Simulation summary

Crystal	Space group	Case	Functional	Remark	Result
HfS2	-	sheet, +0.75% biaxial strain in its plane	PBE	-	hole effective mass (harmonic mean over directions) 0.263 mₑ; strain energy per atom 1.147 meV per atom; average in-plane stress (tensile positive) 0.695 N/m
rhombohedral Mg₂Ge₂N₃Cl₃	R3, #146	-	PBEsol	-	hole effective mass (harmonic mean over directions) 1.329 mₑ
Zn4SiGe3N8	P1	-2.4% uniaxial strain along [010]	r2SCAN	-	hole effective mass (harmonic mean over directions) 1.300 mₑ; strain energy per atom 4.158 meV per atom; uniaxial stress (tension positive) -4.704 GPa
orthorhombic NaLiCr₂F₈	Immm, #71	-	PBEsol	doubtful	hole effective mass (harmonic mean over directions) 6.183 mₑ
BaMgHfTiO6	F-43m	-	PBEsol	doubtful	hole effective mass (harmonic mean over directions) 1.299 mₑ
Li2GaAlO4	C2/m	-	rSCAN	doubtful	hole effective mass (harmonic mean over directions) 1.170 mₑ
orthorhombic GaAl₅As₆	Pmm2, #25	(001)-plane biaxial strain: +3%	PBE	-	hole effective mass (harmonic mean over directions) 0.169 mₑ; strain energy per atom 13.15 meV per atom; average in-plane stress (tensile positive) 2.903 GPa
trigonal Mg₂SiO₄	P3̄m1, #164	uniaxial strain ∥ [0001]: +1%	PBEsol	-	hole effective mass (harmonic mean over directions) 3.302 mₑ; strain energy per atom 1.022 meV per atom; uniaxial stress (tension positive) 3.077 GPa